Relaxed structures from a DFT study of interstitial Li at the threading screw (c-type) dislocation in AlN (P63mc)

They can include metastable forms and reference structures, such as a clean host or a free molecule. Learned potentials proposed many of the starting structures, and made any amorphous part.

The defect in the dipole's cell (Al336LiN336, net moment 1 μB), relaxed in r2SCAN:
673
Lattice="17.0646 -18.8737 2.4891 20.2065 18.8737 -2.4891 0 0 9.9566" pbc="T T T"
N 26.64 11.685 -1.426
N 15.842 14.332 -1.356
N 17.375 11.674 -1.341
N 20.454 11.698 -1.217
N 23.546 11.702 -1.245
N 18.905 14.411 -1.132
N 22.003 14.409 -1.073
Al 14.227 9.886 -1.013
Al 26.665 9.881 -0.879
Al 15.796 7.222 -0.812
Al 17.348 9.885 -0.765
Al 15.797 12.542 -0.84
N 20.446 17.115 -0.842
Al 25.095 7.207 -0.737
Al 20.447 9.893 -0.655
Al 23.551 9.897 -0.692
Al 25.116 12.581 -0.687
Al 18.892 7.193 -0.634
Al 21.996 7.196 -0.607
Al 18.895 12.59 -0.641
Al 22.003 12.59 -0.589
Al 17.335 15.284 -0.564
Al 17.339 4.505 -0.535
Al 23.553 4.501 -0.481
Al 20.44 4.502 -0.436
Al 20.45 15.284 -0.425
Li 27.875 2.059 -0.269
Al 18.889 1.811 -0.197
Al 21.983 1.812 -0.166
Al 25.1 1.785 -0.23
N 4.92 4.513 -0.12
Al 17.312 -0.879 0.122
Al 20.428 -0.88 0.127
Al 1.813 0.887 0.053
Al 4.903 0.884 0.07
Al 32.844 0.892 0.102
Al 35.985 0.88 0.074
N 32.82 4.484 0.149
N 7.982 4.619 0.094
Al 14.119 -0.923 0.213
Al 23.528 -0.877 0.194
Al 7.941 0.928 0.241
N 9.333 2.079 0.17
N 28.018 -2.034 0.324
Al 26.579 -0.867 0.404
N 9.597 7.21 0.413
Al 15.77 -3.578 0.508
Al 6.457 3.597 0.472
N 11.068 -4.502 0.598
Al 25.073 -3.585 0.606
N 11.157 4.507 0.595
N 11.152 9.892 0.565
N 29.768 -4.503 0.711
Al 11.059 1.496 0.675
N 29.694 4.439 0.663
Al 12.667 -3.531 0.828
Al 31.304 3.494 0.817
Al 7.978 6.351 0.813
N 12.706 7.205 0.772
Al 26.602 -6.334 0.939
Al 29.686 -1.456 0.921
Al 9.447 3.773 0.883
N 28.184 7.178 0.87
N 14.255 9.895 0.888
N 7.977 -4.486 1.046
Al 28.076 -3.733 1.045
N 31.469 -1.945 1.041
N 12.867 1.961 1.048
N 26.631 9.874 1.021
N 14.275 4.553 1.112
N 15.811 7.209 1.088
N 17.357 9.898 1.133
N 15.808 12.592 1.056
Al 11.13 -6.286 1.174
N 9.56 -1.739 1.213
N 26.601 4.485 1.156
Al 29.773 6.249 1.246
Al 11.115 6.304 1.177
N 25.067 7.194 1.159
N 20.443 9.9 1.246
N 23.534 9.902 1.208
N 25.09 12.597 1.216
Al 9.57 -8.992 1.308
Al 29.735 -6.307 1.294
N 4.899 -4.473 1.331
N 18.893 7.184 1.266
N 21.982 7.19 1.295
Al 12.669 8.996 1.332
N 18.902 12.612 1.258
N 21.994 12.607 1.311
N 17.351 15.323 1.33
N 17.336 4.474 1.364
N 23.519 4.483 1.421
Al 8.014 -6.301 1.543
Al 9.564 -3.62 1.504
N 6.43 -1.774 1.514
N 20.428 4.477 1.465
Al 28.22 8.97 1.456
Al 14.225 11.682 1.477
N 20.45 15.31 1.474
Al 31.328 -3.684 1.6
N 3.349 -1.766 1.642
N 34.394 -1.732 1.551
N 15.76 1.747 1.601
Al 12.699 3.679 1.569
Al 14.232 6.343 1.588
Al 26.647 6.298 1.643
Al 15.785 9.004 1.628
N 27.982 1.739 1.674
N 18.865 1.769 1.704
N 21.952 1.773 1.736
N 24.988 1.77 1.673
Al 28.157 3.598 1.674
Al 25.098 8.987 1.718
Al 26.651 11.649 1.656
Al 17.342 11.686 1.738
Al 15.782 14.376 1.708
Al 17.329 6.296 1.828
Al 18.89 8.989 1.804
Al 21.995 8.994 1.838
Al 23.551 11.687 1.833
Al 6.468 -3.609 1.902
Al 15.766 3.606 1.934
Al 20.437 6.295 1.932
Al 23.542 6.299 1.882
Al 20.444 11.691 1.86
Al 18.885 14.39 1.943
N 17.302 -0.93 2.017
N 20.427 -0.923 2.029
N 1.803 0.929 1.952
N 4.904 0.932 1.975
N 35.954 0.94 1.966
N 32.729 1.022 2.035
Al 25.08 3.607 2.009
Al 22 14.383 2.004
Al 3.357 -3.597 2.054
N 14.094 -0.977 2.134
N 23.54 -0.927 2.103
N 7.944 0.94 2.105
Al 18.874 3.602 2.104
Al 21.98 3.605 2.132
Al 7.887 -0.888 2.211
Al 32.794 -0.894 2.157
Al 10.68 -0.731 2.193
Al 14.129 0.946 2.204
Al 20.443 17.074 2.234
N 18.877 -14.368 2.303
N 18.874 -3.608 2.289
N 21.989 -3.607 2.329
Al 1.799 -0.905 2.34
Al 4.895 -0.909 2.315
N 26.629 -0.948 2.302
Al 35.954 -0.9 2.316
Al 29.195 0.605 2.34
N 15.754 -14.366 2.372
N 15.753 -3.617 2.404
Al 17.307 0.91 2.363
Al 20.412 0.913 2.416
Al 23.488 0.919 2.444
Al 26.454 0.899 2.402
N 10.966 0.987 2.429
N 6.474 3.623 2.377
N 17.32 -11.682 2.494
N 20.432 -11.672 2.478
N 18.878 -8.984 2.522
N 17.321 -6.296 2.503
N 20.433 -6.289 2.465
N 25.101 -3.615 2.511
N 23.526 -11.64 2.61
N 15.768 -8.999 2.625
N 21.984 -8.971 2.568
N 23.547 -6.294 2.579
Al 3.358 1.786 2.648
N 14.201 -11.679 2.664
N 14.209 -6.339 2.692
N 12.639 -3.683 2.734
Al 15.742 -1.768 2.747
Al 18.87 -1.779 2.699
Al 21.982 -1.778 2.741
Al 34.396 1.792 2.689
N 9.552 3.695 2.741
N 31.29 3.672 2.738
N 8.024 6.328 2.712
Al 17.325 -15.287 2.831
Al 20.427 -15.291 2.833
N 25.101 -8.987 2.759
N 26.649 -6.314 2.84
N 29.699 -1.106 2.76
Al 6.437 1.787 2.761
N 12.641 -8.994 2.873
Al 20.43 -4.473 2.949
N 28.176 -3.667 2.937
Al 25.084 -1.779 2.9
Al 14.223 -15.289 2.972
Al 18.88 -12.591 3.015
N 11.073 -11.689 2.971
Al 17.329 -4.476 2.985
Al 9.492 1.848 3.039
Al 4.911 4.489 2.955
Al 15.778 -12.59 3.103
Al 21.973 -12.583 3.075
Al 17.336 -9.894 3.136
Al 20.429 -9.882 3.112
Al 18.883 -7.18 3.084
Al 21.976 -7.172 3.126
N 11.083 -6.304 3.075
Al 23.529 -4.477 3.06
N 11.155 6.279 3.078
N 29.738 6.315 3.148
Al 23.514 -9.866 3.238
N 9.532 -8.994 3.206
Al 15.792 -7.203 3.195
N 29.774 -6.289 3.192
Al 14.244 -4.539 3.183
Al 7.977 4.523 3.226
Al 32.895 4.541 3.184
N 12.704 8.974 3.232
Al 12.666 -12.592 3.337
Al 14.229 -9.891 3.309
Al 25.068 -7.193 3.317
Al 12.73 -1.961 3.324
Al 28.147 -1.852 3.323
Al 31.351 1.966 3.347
N 7.955 -6.332 3.443
Al 26.588 -4.519 3.366
N 9.424 -3.726 3.373
N 28.189 8.992 3.357
N 14.262 11.671 3.376
Al 26.63 -9.877 3.494
Al 12.678 -7.204 3.471
N 31.318 -3.564 3.49
N 12.668 3.521 3.467
N 28.073 3.78 3.533
N 14.245 6.273 3.483
N 26.593 6.349 3.541
Al 9.563 7.194 3.484
N 15.806 8.976 3.526
Al 11.119 -9.904 3.606
Al 28.181 -7.191 3.617
N 25.072 9.005 3.618
Al 11.119 9.886 3.645
N 17.369 11.674 3.634
N 26.633 11.672 3.557
N 15.846 14.36 3.594
Al 11.101 -4.515 3.663
Al 11.072 4.496 3.693
Al 29.74 4.546 3.736
N 17.344 6.269 3.727
N 18.903 8.976 3.703
N 21.991 8.988 3.739
N 23.544 11.705 3.733
Al 9.565 -7.213 3.828
Al 29.721 -4.511 3.792
N 6.428 -3.576 3.812
N 10.967 -1.379 3.796
N 15.782 3.562 3.824
N 20.438 6.275 3.831
N 23.525 6.283 3.784
N 20.454 11.694 3.761
N 18.913 14.398 3.845
N 29.652 1.348 3.876
N 25.061 3.579 3.915
Al 12.659 7.19 3.862
Al 28.209 7.204 3.942
N 22.008 14.408 3.905
N 3.339 -3.57 3.953
N 18.88 3.574 4.001
N 21.974 3.576 4.031
Al 14.224 9.879 3.967
N 7.907 -0.869 4.059
N 32.803 -0.818 4.062
N 14.122 0.865 4.119
Al 26.658 9.878 4.102
Al 15.794 12.559 4.123
N 20.468 17.107 4.134
Al 7.966 -4.597 4.161
Al 9.289 -2.058 4.198
Al 31.148 -1.774 4.172
N 1.796 -0.875 4.239
N 4.883 -0.875 4.215
N 35.955 -0.867 4.211
Al 14.194 4.487 4.165
Al 15.773 7.189 4.166
Al 25.08 7.228 4.243
Al 17.339 9.879 4.21
N 17.306 0.877 4.256
N 20.421 0.882 4.314
N 23.512 0.883 4.345
N 26.53 0.862 4.262
Al 12.458 1.766 4.28
Al 27.944 2.053 4.259
Al 26.586 4.614 4.264
Al 18.881 7.188 4.342
Al 20.442 9.89 4.323
Al 23.546 9.903 4.287
Al 18.896 12.581 4.336
Al 25.115 12.584 4.292
Al 4.9 -4.502 4.409
Al 17.309 4.494 4.44
Al 21.988 7.198 4.373
Al 22.003 12.59 4.39
Al 17.348 15.265 4.414
N 3.394 1.815 4.547
Al 20.427 4.5 4.542
Al 23.534 4.506 4.498
Al 6.434 -1.809 4.649
N 15.809 -1.823 4.642
N 18.901 -1.807 4.598
N 22.022 -1.804 4.643
Al 34.359 -1.791 4.599
Al 15.705 1.803 4.62
N 34.492 1.854 4.575
Al 20.457 15.279 4.552
N 17.319 -15.251 4.73
N 20.431 -15.257 4.733
Al 3.347 -1.806 4.726
N 6.526 1.811 4.663
N 20.451 -4.491 4.85
N 25.182 -1.799 4.807
Al 18.857 1.809 4.774
Al 21.968 1.815 4.821
Al 25.061 1.824 4.801
N 14.204 -15.234 4.863
N 18.883 -12.571 4.915
N 17.338 -4.502 4.885
N 9.708 1.856 4.897
N 4.947 4.504 4.858
N 15.769 -12.564 5.002
N 21.99 -12.565 4.976
N 17.335 -9.888 5.036
N 20.441 -9.876 5.013
N 18.891 -7.187 4.984
N 22.001 -7.178 5.027
N 23.576 -4.488 4.964
Al 1.835 0.889 5.028
Al 36.023 0.897 5.029
Al 17.32 -17.081 5.128
N 23.545 -9.869 5.137
N 15.793 -7.221 5.093
N 14.271 -4.611 5.079
Al 17.351 -0.881 5.09
Al 20.451 -0.879 5.106
Al 4.944 0.882 5.059
N 8.062 4.517 5.116
N 32.941 4.662 5.076
N 12.654 -12.53 5.224
N 14.215 -9.87 5.206
N 25.112 -7.192 5.214
N 12.914 -2.073 5.158
Al 14.307 -0.926 5.239
Al 23.57 -0.871 5.178
Al 8.136 0.921 5.17
Al 33.014 0.941 5.167
N 31.63 2.143 5.194
N 26.687 -4.499 5.257
N 28.432 -1.756 5.268
Al 18.88 -14.389 5.381
N 26.665 -9.886 5.392
N 12.652 -7.201 5.373
Al 18.894 -3.573 5.368
Al 21.998 -3.57 5.408
Al 26.722 -0.824 5.379
N 9.61 7.197 5.381
Al 15.78 -14.385 5.456
N 11.093 -9.881 5.506
N 28.226 -7.201 5.516
Al 20.439 -6.27 5.544
Al 15.795 -3.593 5.47
Al 6.483 3.58 5.466
N 11.153 9.882 5.544
Al 17.338 -11.69 5.572
Al 20.431 -11.682 5.556
Al 18.888 -8.98 5.6
Al 21.98 -8.969 5.649
Al 17.344 -6.282 5.577
N 11.09 -4.501 5.563
Al 25.102 -3.56 5.606
N 11.179 4.501 5.586
N 29.745 4.545 5.618
Al 14.237 -11.669 5.733
Al 23.515 -11.666 5.697
Al 15.799 -8.998 5.703
N 9.537 -7.199 5.729
Al 23.539 -6.269 5.66
N 29.798 -4.519 5.682
Al 11.183 -1.502 5.651
Al 29.885 1.568 5.671
Al 25.081 -8.982 5.837
Al 14.27 -6.347 5.784
Al 9.582 3.525 5.805
Al 31.458 3.866 5.847
Al 8.019 6.294 5.783
N 12.702 7.19 5.759
N 28.178 7.213 5.846
Al 12.679 -8.992 5.95
Al 26.637 -6.289 5.914
Al 12.8 -3.772 5.863
N 14.256 9.879 5.865
Al 28.208 -3.567 5.971
N 9.373 -1.961 6.011
N 14.264 4.485 6.047
N 26.637 9.905 6.002
N 15.835 12.544 6.023
Al 11.123 -11.674 6.05
Al 11.129 -6.302 6.138
N 7.965 -4.55 6.066
N 31.361 -1.819 6.121
N 28.106 1.945 6.122
N 26.57 4.567 6.143
N 15.805 7.187 6.061
N 25.064 7.222 6.141
N 17.363 9.876 6.108
N 12.682 1.736 6.215
Al 11.112 6.283 6.167
Al 29.774 6.318 6.244
N 18.896 7.179 6.243
N 20.447 9.896 6.224
N 23.534 9.912 6.187
N 18.91 12.6 6.238
N 25.1 12.611 6.192
Al 9.571 -8.993 6.283
Al 29.736 -6.301 6.282
N 4.9 -4.468 6.309
N 17.339 4.476 6.343
N 21.985 7.19 6.273
Al 12.671 8.984 6.311
N 22.001 12.61 6.29
N 17.369 15.299 6.323
N 20.438 4.474 6.443
N 23.531 4.477 6.399
Al 28.222 8.999 6.438
Al 14.234 11.665 6.448
Al 8.009 -6.341 6.544
Al 9.543 -3.681 6.531
Al 31.322 -3.653 6.517
N 34.438 -1.779 6.499
N 6.479 -1.745 6.545
N 15.814 1.775 6.523
Al 12.678 3.617 6.502
Al 14.227 6.298 6.542
N 20.463 15.307 6.452
N 3.369 -1.764 6.627
Al 28.154 3.694 6.607
Al 26.641 6.346 6.649
Al 15.785 8.986 6.601
Al 26.673 11.688 6.635
Al 29.852 -0.997 6.687
N 18.892 1.772 6.675
N 21.999 1.772 6.718
N 25.133 1.76 6.695
Al 25.101 9.011 6.701
Al 17.357 11.657 6.716
Al 15.831 14.293 6.699
Al 17.332 6.295 6.806
Al 18.896 8.981 6.782
Al 22 8.994 6.817
Al 20.453 11.687 6.839
Al 23.56 11.697 6.811
Al 6.475 -3.604 6.882
N 1.848 0.928 6.928
N 36.053 0.934 6.93
Al 15.774 3.609 6.911
Al 20.441 6.293 6.91
Al 23.548 6.301 6.859
Al 18.906 14.378 6.924
N 17.356 -17.048 7.023
Al 3.362 -3.596 7.035
N 17.348 -0.928 6.996
N 20.456 -0.921 7.006
N 4.955 0.933 6.954
N 33.111 0.907 7.009
Al 25.107 3.62 7.006
Al 22.014 14.385 6.983
N 14.3 -0.942 7.105
N 23.584 -0.923 7.072
Al 32.913 -0.913 7.131
N 8.158 0.978 7.09
Al 18.884 3.603 7.078
Al 21.994 3.605 7.115
Al 8.111 -0.945 7.158
Al 11.58 0.707 7.192
N 30.231 0.754 7.23
Al 14.365 0.884 7.217
Al 20.465 17.073 7.211
N 18.895 -14.367 7.282
N 18.891 -3.606 7.268
N 22.005 -3.604 7.307
Al 1.818 -0.906 7.317
Al 4.933 -0.907 7.298
N 26.782 -0.949 7.271
Al 35.982 -0.905 7.28
Al 17.352 0.913 7.337
N 15.786 -14.351 7.355
N 20.442 -6.29 7.443
N 15.778 -3.619 7.376
N 11.268 -1.009 7.42
Al 20.446 0.915 7.392
Al 23.568 0.923 7.419
Al 26.77 1 7.432
N 6.498 3.62 7.362
N 17.336 -11.673 7.472
N 20.445 -11.676 7.457
N 18.887 -8.983 7.5
N 21.995 -8.978 7.548
N 17.333 -6.295 7.478
N 25.123 -3.598 7.498
N 23.551 -11.672 7.593
N 14.237 -11.624 7.633
N 15.783 -8.981 7.603
N 23.555 -6.29 7.558
Al 3.394 1.786 7.623
N 25.106 -8.995 7.734
N 14.227 -6.322 7.685
N 12.696 -3.698 7.723
Al 18.9 -1.777 7.681
Al 22.01 -1.772 7.718
Al 6.513 1.769 7.697
Al 34.556 1.791 7.709
Al 31.639 1.884 7.688
N 9.611 3.681 7.71
N 31.357 3.714 7.697
N 8.037 6.338 7.674
Al 17.345 -15.284 7.812
Al 20.445 -15.292 7.81
N 26.657 -6.329 7.805
Al 15.814 -1.784 7.768
Al 14.245 -15.256 7.934
N 12.649 -8.974 7.851
Al 20.443 -4.472 7.927
N 28.22 -3.683 7.861
Al 25.134 -1.74 7.863
Al 4.925 4.482 7.937
Al 18.891 -12.589 7.993
N 11.091 -11.65 7.957
N 11.088 -6.276 8.04
Al 17.345 -4.479 7.96
Al 23.542 -4.469 8.041
Al 12.756 -1.854 8.032
Al 15.792 -12.573 8.075
Al 21.986 -12.592 8.057
Al 17.344 -9.887 8.116
Al 20.436 -9.884 8.091
Al 18.891 -7.179 8.062
Al 21.984 -7.175 8.104
N 11.16 6.301 8.069
N 29.744 6.289 8.141
Al 23.526 -9.885 8.214
N 9.535 -8.966 8.185
Al 15.805 -7.192 8.182
N 29.774 -6.31 8.183
Al 14.273 -4.521 8.21
Al 8.007 4.537 8.155
Al 32.921 4.533 8.215
N 12.707 8.986 8.21
Al 12.722 -12.496 8.328
Al 14.246 -9.857 8.289
Al 25.073 -7.2 8.289
Al 26.613 -4.534 8.302
Al 9.524 1.958 8.294
N 28.191 8.984 8.338
N 14.263 11.675 8.348
Al 12.683 -7.186 8.445
N 7.994 -6.269 8.44
N 31.406 -3.724 8.407
N 9.575 -3.525 8.429
Al 28.088 -1.952 8.44
N 12.82 3.723 8.37
N 28.136 3.655 8.442
N 14.285 6.329 8.443
Al 26.631 -9.891 8.47
N 26.612 6.314 8.54
Al 9.565 7.198 8.467
N 15.816 8.995 8.502
Al 11.124 -9.872 8.589
Al 28.18 -7.202 8.599
N 29.851 -1.313 8.62
N 25.081 8.998 8.598
Al 11.118 9.883 8.623
Al 11.172 -4.497 8.661
Al 11.144 4.513 8.653
Al 29.744 4.472 8.706
N 17.355 6.279 8.708
N 18.908 8.978 8.683
N 21.994 8.988 8.717
Al 9.581 -7.187 8.82
Al 29.748 -4.525 8.757
N 6.458 -3.559 8.773
N 11.284 1.367 8.784
N 15.812 3.576 8.821
N 20.445 6.277 8.81
N 23.531 6.279 8.758
Al 12.676 7.205 8.828
N 3.357 -3.568 8.934
N 25.075 3.569 8.898
Al 28.221 7.186 8.928
N 32.915 -0.88 9.006
Al 30.027 0.512 9.039
N 18.898 3.575 8.977
N 21.985 3.577 9.012
Al 8.046 -4.487 9.121
N 8.12 -0.864 9.072
N 14.341 0.866 9.063
Al 31.501 -2.041 9.163
Al 9.784 -1.766 9.229
N 1.817 -0.876 9.217
N 4.937 -0.873 9.191
N 35.984 -0.871 9.183
N 17.359 0.878 9.236
Al 12.958 2.054 9.193
Al 26.674 4.519 9.208
Al 14.275 4.594 9.164
N 26.588 0.775 9.297
N 20.436 0.88 9.289
N 23.515 0.871 9.307
Al 4.929 -4.489 9.385
N 3.362 1.816 9.521
Al 6.537 -1.801 9.566
N 18.87 -1.806 9.581
N 21.988 -1.809 9.618
Al 34.422 -1.803 9.602
N 6.445 1.827 9.592
N 31.275 1.764 9.62
N 34.415 1.814 9.609
N 17.339 -15.252 9.714
N 20.448 -15.257 9.71
Al 3.381 -1.803 9.697
N 15.731 -1.808 9.669
Al 15.809 1.809 9.662
N 14.23 -15.245 9.842
N 20.433 -4.492 9.828
N 25.088 -1.832 9.76
N 18.886 -12.568 9.893
N 17.312 -4.494 9.863
N 23.546 -4.505 9.94
N 12.549 -1.856 9.89
N 15.774 -12.557 9.977
N 21.994 -12.571 9.956
N 17.328 -9.878 10.016
N 20.437 -9.877 9.991
N 18.879 -7.184 9.964
N 21.989 -7.184 10.004
Al 17.373 -17.084 10.11
N 23.539 -9.876 10.111
N 15.768 -7.192 10.079
N 14.192 -4.514 10.101
N 12.674 -12.536 10.229
N 14.213 -9.865 10.189
N 25.089 -7.22 10.188
N 26.618 -4.591 10.201
N 12.637 -7.193 10.343
Al 18.876 -3.573 10.346
Al 15.795 -14.376 10.427
Al 18.893 -14.386 10.36
N 26.662 -9.886 10.371
Al 21.98 -3.574 10.384
Al 20.433 -11.683 10.534
N 11.092 -9.882 10.487
N 28.215 -7.206 10.5
Al 20.429 -6.27 10.521
Al 17.339 -11.683 10.55
Al 18.884 -8.977 10.579
Al 21.976 -8.972 10.625
Al 17.332 -6.274 10.56
Al 23.526 -6.28 10.634
Al 14.248 -11.664 10.724
Al 23.52 -11.67 10.667
Al 15.79 -8.98 10.685
N 9.54 -7.192 10.717
Al 25.07 -8.996 10.815
Al 14.229 -6.293 10.757
Al 12.676 -8.984 10.929
Al 11.122 -11.682 11.032
N 17.321 -17.058 12.012
